Computed values

Q: What does HSEsol give for a two-dimensional crystal of cobalt chloride CoCl₂ [P3̄m1] (1 monolayer)?
A: The magnetic moment is 1.00 μB per atom.

Q: What does PBEsol give for a (100)-oriented surface of FeCo₄ intermetallic [C2/m] (3.6 Å thick film)?
A: The magnetic moment is 1.94 μB per atom.

Task: estimate the r2SCAN result for the (100) surface of Mn2RuPtP2 [Pmn21] (7.3 Å film).
Answer: magnetic moment 1.20 μB per atom

Q: What does PBEsol give for a film with its surfaces parallel to the (0001) planes of Co (roughly 8 Å in thickness, outermost Co sites occupied by Fe)?
A: The magnetic moment is 2.02 μB per atom.